Task: estimate the ωB97M-V//ωB97X-D3(BJ) result for the breakup of the free negative ion AlCl(OH)⁻ into Al(OH) and Cl⁻ fragments (remark: not checked against measurements).
Answer: reaction energy for dissociation at 0 K 1.29 eV

Q: What does HSE06 hybrid DFT give for hafnium substituting for yttrium in YAl3N4 (space group Cm) (an ordered alloy) (remark: a further charge may be stable; this method missed its lab check)?
A: The highest stable charge state is 1 e and the q_min (lowest stable charge state) is 0.00 e.

Q: What does HSE06 on r2SCAN geometries give for an In atom (bonded to 5 O; to 6 O without the defect; 2.61 Å from the defect) at an O vacancy holding two H (charge 0; as two H on metals; the missing O was bonded to 3 In and 1 Zn; nearest metals In at 1.9 Å, In at 2.5 Å, In at 2.5 Å, Zn at 2.6 Å and In at 3.6 Å) in amorphous oxide with a metal composition of In:Ga:Zn = 5:1:3 (remark: such values missed their lab check, which had only other elements; a learned potential made the glass)?
A: The indium-115 quadrupolar coupling C_Q is -289 MHz.

Task: estimate the r2SCAN+rVV10 result for the band of the O-H stretch of weakly hydrogen-bonded OH bonded to Ga and Si (one mode per cell) at the reacting site after the step O-H* + GaMe3 → O-GaMe2* + CH4 on (101) surface of α-cristobalite SiO2 with 4.9 Q³ silanols/nm² (1.6 nm² cell) (remark: the product may have lower forms).
Answer: average length of the bonds undergoing the stretching vibration 0.975 angstrom, longitudinal interatomic force constant (Cartesian IFC) of the bond 44.4 eV/Å² and H···O H-bond distance 2.21 angstrom

Q: What does r2SCAN on HSE06 geometries give for interstitial gold in β-trisilicon tetranitride (charge -2, spin 1/2, about Cs symmetry, nucleus: Si with 4 N at 1.69 to 1.75 Å, 3.17 Å from the atom with the most spin, mean of 2 alike) (remark: this charge is never the stable one)?
A: The spin density integrated over the atom's Voronoi cell is 0.015 electrons.

Task: estimate the r2SCAN meta-GGA result for an O atom (bonded to 4 In; 2.81 Å from the defect) at interstitial H (charge +1; as a hydroxyl; nearest metals In at 2.5 Å, In at 2.7 Å, In at 2.7 Å, In at 2.9 Å and In at 3.2 Å) in amorphous In-Ga-O with In:Ga = 3:1 (remark: not checked against measurements; a learned potential made the glass; without the cell's charged background, about 0.2 eV higher per unit of positive charge; with the core hole its sign may differ).
Answer: ΔEB(O 1s, initial state) with respect to the pristine-film O average 0.01 eV and initial-state O 1s core-level shift (CLS) from the same atom's binding energy in the pristine structure 0.09 eV

Task: estimate the HSE06 (partly with r2SCAN force constants) + T-matrix and Boltzmann transport result for interstitial C in diamond cubic Si (space group Fd-3m) (neutral) (remark: the same calculation in r2SCAN missed its lab check; rough, as it's largely extrapolated to long waves; rough, as its electronic state depends on the k-points; rough, as an atom is too loosely held to be harmonic).
Answer: kL (300 K, defect conc. 1e21 cm⁻³) 23.0 W/m-K

Q: What does DFT (PBEsol) give for the A step (close-packed, with a square microfacet) on the (111) surface of Al (space group Fm-3m) (unreconstructed, one layer high, from the vicinal (335) surface with terraces 9.0 Å wide, mean over the Al atoms with 9 neighbours within 3.41 Å)?
A: The displacement Δz from the ideal bulk site along the outward normal of the vicinal surface is 0.00 angstrom and the mean bond strain with respect to the bulk crystal is -0.5 %.

Task: estimate the HSE06 hybrid DFT result for a peroxide defect formed by hole self-trapping (charge state +2) in low-density a-InGaZnO4 (4.75 g/cm³) (on atoms within a few Å of an O site at the top of the valence band, originally bonded to Zn at 1.92 Å, Zn at 1.94 Å, In at 2.12 Å, Fermi level at the conduction band minimum, against the perfect film) (remark: a learned potential made the glass; not checked against measurements, and a related check on crystals missed; one site in one model; includes a lasting rearrangement of the glass).
Answer: defect formation energy E^f[X^q] for q = +2 3.58 eV

Task: estimate the ωB97X-D3(BJ) result for gaseous MoCpH2 (name: (cyclopentadienyl)dihydridomolybdenum).
Answer: Hirshfeld partial charge on molybdenum 0.41 e, total Hirshfeld charge of the cyclopentadienyl group -0.01 e, stockholder (Hirshfeld) charge on each H atom attached solely to the central Mo -0.20 e, Hirshfeld ρs(Mo) 2.69, Hirshfeld spin population ρs(Cp) 0.23 and Hirshfeld spin density on each terminal H of the central Mo atom 0.04

Q: What does HSE06 on r2SCAN+rVV10 geometries give for rock salt GaN with Zn on 16.7% of the cation sites and Nb on 8.33% of the cation sites (stress-free, one quasi-random Ga36Zn8Nb4N48 cell) (remark: this method missed its lab check)?
A: The calculated bandgap (counting any defect levels) is 2.3 eV.

Task: estimate the RPBE result for F diffusion along the Σ3 (111)[1-10] symmetric tilt grain boundary in bcc Mo (remark: the same calculation in r2SCAN missed its lab check).
Answer: energy of F in the substitutional position above its ground-state configuration there 0.19 eV and interstitial fluorine energy relative to the most stable fluorine state there 0.00 eV

Task: estimate the CCSD(T)//ωB97X-D3(BJ) result for the gas-phase dissociative ionization e⁻ + SnH3F → SnH2F⁺ + H + 2 e⁻ (remark: not checked against measurements).
Answer: thermodynamic energy threshold E_thr at 0 K 11.26 eV

Task: estimate the PBEsol (partly with r2SCAN force constants) + T-matrix and Boltzmann transport result for Ru on C's site in 3C-SiC (space group F-43m) (neutral, 1e20 defects/cm³) (remark: the same calculation in r2SCAN missed its lab check; may not be converged in the phonon mesh; from a small supercell, whose images affect the defect strongly).
Answer: phonon thermal conductivity degradation (T = 300 K) 62 % and increase in inverse thermal conductivity at room temperature 3.4 m K/kW

Task: estimate the RPBE//r2SCAN+rVV10 result for the hydroxylated monoclinic HfO2(001) surface bearing 7.6 bridging OH/nm², after 5.7 OH/nm² were substituted by Br (1.05 nm² cell).
Answer: shift of the vacuum level from the unmodified surface, relative to the potential deep in the slab 1.46 eV

Q: What does rev-vdW-DF2 give for the surface reaction SiH2OCH(CH2N(CH3)2)(CH3)(ads) → SiHOCH(CH2N(CH3)2)(CH3)(ads) + H(ads) on δ-Ni2Si(100) (Ni termination, b < a < c setting) (remark: not checked against measurements)?
A: The ΔE_rxn (species adsorbed separately) is 0.31 eV.